Simulation summary

Y<sub>3</sub>NiAl<sub>3</sub>Ge<sub>2</sub> (space group P-62m) by AM05 → computed band gap 0.00 eV
ZrTi3Te8 (space group R-3m), -1% uniaxial strain along [1-100] by r2SCAN+D3(BJ) → lattice constant a 7.577 Å, lattice constant c 20.75 Å, density 6.027 g/cm³, mean distance to the nearest neighbour 2.781 Å, shortest distance from Te to its first shell of neighbours 2.767 Å, longest distance from Te to its first shell of neighbours 2.864 Å
ZrPt<sub>2</sub>Se<sub>3</sub>Te<sub>3</sub> (space group P3m1) by LDA → density of states within about 0.2 eV of the Fermi level 0.270 states/eV per atom
Rb<sub>4</sub>HCl<sub>2</sub>Br (space group P2/m), -0.5% [100] uniaxial strain by B1WC → volume 35.1 Å³ per atom
NbRh<sub>2</sub>Al (space group Fm-3m) by PBEsol → formation energy -0.63 eV per atom
Rb<sub>2</sub>SCl<sub>6</sub> (space group Fm-3m), +0.5% [111] uniaxial strain by PBEsol (remark: without LO-TO splitting) → highest zone-center phonon 351 cm⁻¹
Zr<sub>4</sub>TiZn (space group P4/mmm) by PBEsol → elastic constant C33 130.7 GPa, elastic constant C44 45.30 GPa, Drude plasma energy (mean over directions) 3.752 eV, Drude plasma energy (in the basal plane) 4.088 eV, Drude plasma energy (along c) 2.970 eV, resistivity times mean free path, ρλ (mean over directions) 11.80 10⁻¹⁶ Ω m²
HfTaNbC<sub>3</sub> (space group P-3m1) by PET-OMat-S (machine-learned potential) → lowest optical phonon at the zone centre (negative if imaginary) 72.46 cm⁻¹